Simulation summary

wurtzite GaN (space group P63mc), F on N's site next to Li on Ga's site, charge 0, Cs symmetry, local vibrational mode: the 5th highest of 6, in a phonon gap | r²SCAN (remark: its lab check passed, but had no case like this) | harmonic vibrational frequency: 417 cm-1 | ω_harm (⁶Li substituted for ⁷Li at the defect Li): 425 cm-1 | harmonic frequency ω with nitrogen-15 substituted for one nitrogen-14 atom at a distance of 1.97 Å from the defect's lithium: 413 cm-1
bare Ru(0001), band of the skeletal bend at N bonded to two C, Ru and Ti (2 modes per cell) at the reacting site after the step Ti(NMe2)4 → Ti(NMe2)3* + NMe2*, 1.0 nm² cell | r²SCAN+rVV10 (remark: such values missed their lab check in r2SCAN+rVV10; the product may have lower forms) | intensity-weighted average harmonic wavenumber: 455 cm-1 | harmonic wavenumber ν̃ of the deuterated analogue (D instead of H): 398 cm-1
OH-terminated α-cristobalite SiO2(101) with 4.9 single Si-OH groups per nm², band of the bend of OH bonded to Si (mixed with the Si-O stretch of OH bonded to Si; motion of the slab's own bonds; 2 modes per cell) at the reacting site before the step O-H* + SiPh(OMe)3 → O-SiPh(OMe)2* + MeOH, A_cell = 1.6 nm² | r²SCAN+rVV10 (remark: such values missed their lab check in r2SCAN+rVV10) | intensity-weighted average harmonic wavenumber: 984 cm-1
β-Si3N4(10-10) with 4.5 NH2 and 4.5 NH per nm², band of the scissor of NH2 bonded to Si (the lower in wavenumber of 2 such; one mode per cell) at the reacting site after the step N-H* + Hf(NMe2)4 → N-Hf(NMe2)3* + HNMe2, 1.3 nm² cell | r²SCAN+rVV10 (remark: such values missed their lab check in r2SCAN+rVV10; the product may have lower forms) | harmonic frequency: 1563 cm-1 | harmonic wavenumber ν̃ of the deuterated analogue (D instead of H): 1171 cm-1